With DFT (r2SCAN), we obtain for Ir2Rh in I41/amd an average DOS within approximately ±0.4 eV of the Fermi level of 1.028 states/eV per atom.